DFT results

KBiTe2 in I4/mcm, No. 140 was studied in r2SCAN+rVV10, where its formation energy equals -0.62 eV per atom.